First-principles data

Task: estimate the GGA-PBEsol result for Ba2CaNb3O9 (Cmmm, No. 65).
Answer: density of states within about 0.4 eV of the Fermi energy 0.238 states/eV per atom

Q: What does WC give for Hf2TiN3 (C2/m) (-3% uniaxial strain along [001])?
A: The density of states within about 0.4 eV of the Fermi energy is 0.332 states/eV per atom, the strain energy per atom is 12.60 meV per atom and the uniaxial normal stress (compression negative) is -12.57 GPa.

Q: What does LAK give for Ta2C3 (Pnma, No. 62)?
A: The density of states within about 0.4 eV of the Fermi energy is 0.205 states/eV per atom.

Q: What does GGA-PBEsol give for HfZrN2 (Pmma)?
A: The density of states within about 0.4 eV of the Fermi energy is 0.252 states/eV per atom and the energy relative to the P-6m2 ordering is 3.412 meV per atom.